Fm-3m LaMg3(100) on Cmcm Ta3N5(110) by r2SCAN+rVV10 (remark: this method failed a lab check: work of separation) -> ideal work of separation (W$_{sep}$) 2.12 J m-2
fluorite ThO$_{2}$(110) grown on cubic IrP$_{3}$(110) by r2SCAN+rVV10 -> ideal work of separation (W$_{sep}$) 1.36 J m-2, minimum distance across the interface d$_{min}$ 2.07 Å, interfacial dipole shift -2.17 eV
orthorhombic LaGaO$_{3}$(100) grown on perovskite NdScO$_{3}$(100) by r2SCAN+rVV10 -> ideal work of separation (W$_{sep}$) 3.11 J m-2, minimum distance across the interface d$_{min}$ 1.97 Å, interfacial dipole shift 0.257 eV
hexagonal WN(10$\bar{1}$0) grown on tetragonal Hf$_{2}$Si(001) by r2SCAN+rVV10 -> ideal work of separation (W$_{sep}$) 4.50 J m-2, minimum distance across the interface d$_{min}$ 2.15 Å, contact potential difference (CPD) 0.736 eV
wurtz-stannite Cu$_{2}$CdSiS$_{4}$(110) grown on rhombohedral RbTbS$_{2}$(10$\bar{1}$1) by r2SCAN+rVV10 -> ideal work of separation (W$_{sep}$) 0.553 J m-2, minimum distance across the interface d$_{min}$ 2.26 Å, interfacial dipole shift 1.42 eV
Fm-3m Al(110) on F-43m CdTe(110) by r2SCAN+rVV10 (remark: this method failed a lab check: work of separation) -> ideal work of separation (W$_{sep}$) 0.638 J m-2
hexagonal Hf(10$\bar{1}$1) grown on tetragonal YPO$_{4}$(110) by r2SCAN+rVV10 (remark: this method failed a lab check: work of separation) -> ideal work of separation (W$_{sep}$) 1.52 J m-2
tetragonal GeO$_{2}$(110) grown on orthorhombic Ba$_{3}$P$_{4}$(010), coincidence cell 2 by r2SCAN+rVV10 -> ideal work of separation (W$_{sep}$) 1.17 J m-2, minimum distance across the interface d$_{min}$ 2.50 Å, interfacial dipole shift 2.81 eV
Tl(0001) deposited on anti-rutile-structured Ti$_{2}$N(111) by r2SCAN+rVV10 -> separation work 1.44 J m-2, work of adhesion (capped at twice the metal surface energy) 0.938 J m-2, contact angle (CA) 0 °, interfacial distance 2.50 Å
hexagonal WS$_{2}$(0001) grown on hexagonal MoS$_{2}$(0001) by r2SCAN+rVV10 -> ideal work of separation (W$_{sep}$) 0.368 J m-2, minimum distance across the interface d$_{min}$ 3.56 Å, interfacial dipole shift -0.0374 eV
hexagonal Nb$_{2}$AlC(0001) grown on orthorhombic SrBi$_{2}$Ta$_{2}$O$_{9}$(110) by r2SCAN+rVV10 (remark: this method failed a lab check: work of separation) -> ideal work of separation (W$_{sep}$) 3.93 J m-2
rhombohedral RbErO$_{2}$(10$\bar{1}$4) grown on cubic La$_{2}$Hf$_{2}$O$_{7}$(110) by r2SCAN+rVV10 -> ideal work of separation (W$_{sep}$) 1.14 J m-2, minimum distance across the interface d$_{min}$ 2.01 Å, interfacial dipole shift -0.745 eV
Cc Cu2SiSe3(010) on I-42d CuGaSe2(110) by r2SCAN+rVV10 -> ideal work of separation (W$_{sep}$) 1.13 J m-2, minimum distance across the interface d$_{min}$ 2.36 Å, interfacial dipole shift 0.320 eV
orthorhombic AlGaN$_{2}$(100) [wurtzite (11-20)] grown on monoclinic TaON(100) by r2SCAN+rVV10 -> ideal work of separation (W$_{sep}$) 3.46 J m-2, minimum distance across the interface d$_{min}$ 1.71 Å, interfacial dipole shift -1.92 eV
I41/amd Sn(110) on P21/c Co2Al9(011) by r2SCAN+rVV10 -> ideal work of separation (W$_{sep}$) 1.76 J m-2, minimum distance across the interface d$_{min}$ 2.52 Å, contact potential difference (CPD) 0.293 eV
orthorhombic HfGeTe$_{4}$(010) grown on cubic GaAs(110) by r2SCAN+rVV10 -> ideal work of separation (W$_{sep}$) 0.333 J m-2, minimum distance across the interface d$_{min}$ 3.03 Å, interfacial dipole shift -0.461 eV
trigonal Ta$_{2}$C(10$\bar{1}$0) grown on triclinic Ca$_{2}$V$_{2}$O$_{7}$(001) by r2SCAN+rVV10 (remark: this method failed a lab check: work of separation) -> ideal work of separation (W$_{sep}$) 2.42 J m-2
Fm-3m Pt(110) on C2/m Ni3Sn4(20-1), fit 2 by r2SCAN+rVV10 -> ideal work of separation (W$_{sep}$) 3.62 J m-2, minimum distance across the interface d$_{min}$ 2.55 Å, contact potential difference (CPD) 1.02 eV
fcc Pt(111) grown on β-W(110), coincidence cell 4 by r2SCAN+rVV10 -> ideal work of separation (W$_{sep}$) 6.09 J m-2, minimum distance across the interface d$_{min}$ 2.54 Å, contact potential difference (CPD) 1.73 eV
rhombohedral NaHoS$_{2}$(10$\bar{1}$4) grown on tetragonal CuInS$_{2}$(110), coincidence cell 2 by r2SCAN+rVV10 -> ideal work of separation (W$_{sep}$) 0.741 J m-2, minimum distance across the interface d$_{min}$ 2.34 Å, interfacial dipole shift -1.37 eV
hexagonal C(0001) grown on cubic Rb$_{2}$Te(111) by r2SCAN+rVV10 (remark: this method failed a lab check: work of separation) -> ideal work of separation (W$_{sep}$) 0.228 J m-2
monoclinic Pd$_{7}$Se$_{2}$(10$\bar{1}$) grown on tetragonal TiAl$_{3}$(001) by r2SCAN+rVV10 -> ideal work of separation (W$_{sep}$) 4.09 J m-2, minimum distance across the interface d$_{min}$ 2.44 Å, contact potential difference (CPD) 0.825 eV
hexagonal Co(0001) grown on fcc Cu(100), coincidence cell 3 by r2SCAN+rVV10 -> ideal work of separation (W$_{sep}$) 3.59 J m-2, minimum distance across the interface d$_{min}$ 2.37 Å, contact potential difference (CPD) 0.455 eV
Fd-3m Si(100) on P63mc ZnO(11-20) by r2SCAN+rVV10 -> ideal work of separation (W$_{sep}$) 1.94 J m-2, minimum distance across the interface d$_{min}$ 1.71 Å, interfacial dipole shift 0.491 eV
R-3m Bi2Se3(0001) on I41/amd CaCrO4(100) by r2SCAN+rVV10 -> ideal work of separation (W$_{sep}$) 0.279 J m-2, minimum distance across the interface d$_{min}$ 2.98 Å, interfacial dipole shift -0.0613 eV
α-Al(111) grown on trigonal SnS$_{2}$(0001), coincidence cell 2 by r2SCAN+rVV10 (remark: this method failed a lab check: work of separation) -> ideal work of separation (W$_{sep}$) 1.36 J m-2
cubic NbRuSb(110) grown on cubic BAs(110) by r2SCAN+rVV10 -> ideal work of separation (W$_{sep}$) 2.03 J m-2, minimum distance across the interface d$_{min}$ 2.22 Å, interfacial dipole shift -0.796 eV
cubic InAs(110) grown on C-type Gd$_{2}$O$_{3}$(110) by r2SCAN+rVV10 -> ideal work of separation (W$_{sep}$) 0.670 J m-2, minimum distance across the interface d$_{min}$ 2.16 Å, interfacial dipole shift 1.78 eV
orthorhombic NiSi(011) grown on orthorhombic Ni$_{3}$B(001) by r2SCAN+rVV10 -> ideal work of separation (W$_{sep}$) 4.85 J m-2, minimum distance across the interface d$_{min}$ 2.21 Å, contact potential difference (CPD) -0.0661 eV
Fm-3m Au(110) on C2/c PrNbO4(010), fit 3 by r2SCAN+rVV10 (remark: this method failed a lab check: work of separation) -> ideal work of separation (W$_{sep}$) 0.707 J m-2
P63/mmc MgMoN2(0001) on I-42d CuGaSe2(103) by r2SCAN+rVV10 -> ideal work of separation (W$_{sep}$) 1.80 J m-2, minimum distance across the interface d$_{min}$ 1.91 Å, interfacial dipole shift -2.22 eV
hexagonal CrSb(10$\bar{1}$0) grown on α-Nd$_{2}$S$_{3}$(101) by r2SCAN+rVV10 (remark: this method failed a lab check: work of separation) -> ideal work of separation (W$_{sep}$) 0.566 J m-2